{"formula": "GaAlO3", "sg": "Pna21, orthorhombic", "xc": "DFT-r2SCAN", "rms displacement u_rms of O along [100] at T = 298 K [angstrom]": 0.067, "root mean square displacement (RMSD) of O along the crystallographic b axis at 298 K [angstrom]": 0.069, "298 K rms displacement ⟨u_c²⟩^(1/2) of oxygen atoms [angstrom]": 0.071}